First-principles data

PBEsol ΔSCF on r²SCAN+rVV10 geometries gives a surface Cu atom (bonded to H and 9 Cu; level with the adsorbate-free surface's top heavy atom; one of 2 alike) beside the adsorbed product of the step AlHMe2 → AlMe2* + H* on pristine copper (111) substrate (adsorbed at an areal density of 1.14/nm²) (remark: its lab check passed, but had no case like this; the product may have lower forms) a Cu 2p3/2 binding energy (referenced to the Fermi level, calibrated to one measured line) of 932.70 eV and a Cu 2p3/2 core-level shift with respect to the substrate line of -0.11 eV.